Calculated properties

LDA run on simple cubic Sn finished: mean density of states in a window of roughly ±0.4 eV centred on E_F = 0.539 states/eV per atom
GGA-PBEsol run on Be₄HfTi₃Si₄ (#10), strained +3% in shear between [010] and [001] finished: mean density of states in a window of roughly ±0.4 eV centred on E_F = 0.276 states/eV per atom, strain energy = 4.784 meV/atom, stress in shear = 3.992 GPa
GGA-PBEsol run on Sn7Ge3Si6 (Pm) finished: mean density of states in a window of roughly ±0.4 eV centred on E_F = 0.169 states/eV per atom
GGA-PBE run on CoPtNi₂Si₄ (#6), biaxially strained by -1% in the (010) plane finished: mean density of states in a window of roughly ±0.4 eV centred on E_F = 0.291 states/eV per atom, strain energy = 1.315 meV/atom, mean in-plane normal stress in the tension-positive convention = -1.611 GPa
GGA-PBE run on NbW₂IrO₈ (#65), strained +2.25% in shear between [100] and [010] (remark: doubtful) finished: mean density of states in a window of roughly ±0.4 eV centred on E_F = 0.487 states/eV per atom
PBE+rVV10L run on Ti₂NbVO₈ (#71) finished: mean density of states in a window of roughly ±0.4 eV centred on E_F = 0.352 states/eV per atom, degree of spin polarisation around E_F = 75.47 %, maximum local spin moment = 1.495 μB
GGA-PBE run on Ta3V7Ge6 (P-62m) finished: mean density of states in a window of roughly ±0.4 eV centred on E_F = 0.732 states/eV per atom
LAK run on Nb3CS2 (P-3m1) finished: mean density of states in a window of roughly ±0.4 eV centred on E_F = 0.640 states/eV per atom
GGA-PBE run on Au₅PdSn₆ (#164) finished: mean density of states in a window of roughly ±0.4 eV centred on E_F = 0.382 states/eV per atom
r²SCAN run on ZrNb₂Mo₃N₆ (#156) finished: mean density of states in a window of roughly ±0.4 eV centred on E_F = 0.375 states/eV per atom
r²SCAN run on MnCoNi₂ (#47), uniaxially strained by +1% along [001] finished: mean density of states in a window of roughly ±0.4 eV centred on E_F = 0.864 states/eV per atom, maximum local spin moment = 3.387 μB
GGA-PBE run on Ta₃Nb₄N₇ (#12) finished: mean density of states in a window of roughly ±0.4 eV centred on E_F = 0.388 states/eV per atom
MS2 run on HfZr₂Ti₃N₆ (#156), biaxially strained by +1% in the (112̄0) plane finished: mean density of states in a window of roughly ±0.4 eV centred on E_F = 0.383 states/eV per atom
SCAN run on RuIr₃O₈ (#148) (remark: doubtful) finished: mean density of states in a window of roughly ±0.4 eV centred on E_F = 0.592 states/eV per atom
GGA-PBE run on VO₂ (#139) finished: mean density of states in a window of roughly ±0.4 eV centred on E_F = 0.398 states/eV per atom, degree of spin polarisation around E_F = 73.91 %, maximum local spin moment = 1.096 μB
PBE+D3(BJ) run on NbWS₂Se₂ (#6), +1.5% uniaxial deformation along [010], cell otherwise fixed finished: mean density of states in a window of roughly ±0.4 eV centred on E_F = 0.375 states/eV per atom, strain energy = 2.310 meV/atom, applied uniaxial stress (σ > 0 for tension) = 2.732 GPa
LDA run on TaNbC₂ (#12), using the TaWC₂ cell parameters finished: mean density of states in a window of roughly ±0.4 eV centred on E_F = 0.336 states/eV per atom
GGA-PBEsol run on VMnFe₄ (#187) (remark: doubtful: the average over energy may be far from the value at the Fermi level itself, and can even change the other way) finished: mean density of states in a window of roughly ±0.4 eV centred on E_F = 1.394 states/eV per atom, degree of spin polarisation around E_F = 0.64 %
r2SCAN+D3(BJ) run on W₂V₂S₅Te₃ (#8), biaxially strained by -2.4% in the (100) plane (remark: doubtful) finished: mean density of states in a window of roughly ±0.4 eV centred on E_F = 0.470 states/eV per atom
optB88-vdW run on HfZr₂TaS₈ (#10) finished: mean density of states in a window of roughly ±0.4 eV centred on E_F = 0.257 states/eV per atom
GGA-PBEsol run on TiSn3Te8 (R-3m) finished: mean density of states in a window of roughly ±0.4 eV centred on E_F = 0.645 states/eV per atom
LDA run on Ru₆Ir (#164), P = 3 GPa finished: mean density of states in a window of roughly ±0.4 eV centred on E_F = 0.809 states/eV per atom
vdW-DF-C09 run on ZrPbTe₄ (#36), using the ZrGeTe₄ cell parameters finished: mean density of states in a window of roughly ±0.4 eV centred on E_F = 0.243 states/eV per atom
GFN1-xTB (tight binding) run on CSi5 (P-6m2), +1% biaxial strain in the (0001) plane, other dimensions held finished: mean density of states in a window of roughly ±0.4 eV centred on E_F = 0.129 states/eV per atom, strain energy = 2.383 meV/atom, mean in-plane normal stress in the tension-positive convention = 2.039 GPa